Calculated properties

Within r2SCAN on HSE06 geometries, N on Si's site in beta-Si3N4 in P63/m (charge -2, spin 1/2, about C1 symmetry, nucleus: N with 1 N at 1.42 Å and 2 Si at 1.75 to 1.78 Å, 1.42 Å from the atom with the most spin) is found to have a ¹⁴N quadrupole coupling constant e²qQ/h of 4.20 MHz and a Voronoi atomic spin population ρ of 0.140 electrons.